{"formula": "H interstitial at the (11-22) twin boundary in WC-type TaN", "case": "one solute per 0.84 nm² of boundary area", "xc": "RPBE", "remark": "not checked against measurements", "Rice-Wang strengthening energy per solute atom (positive = strengthening, negative = embrittling), solute in its most stable site on either fracture surface [eV]": -0.63}
{"formula": "elementary step HCl* → Cl* + H* over the silicon-terminated (112) facet of tetragonal WSi2 with nitrogen preadsorbed at 7.2 atoms nm⁻²", "case": "cell cross-section 1.24 nm^2", "xc": "RPBE//rev-vdW-DF2", "remark": "the saddle has no imaginary mode on a rigid slab; the surface itself rearranges", "ΔEa,app (covered − clean), with gas-phase reference states [eV]": -0.04}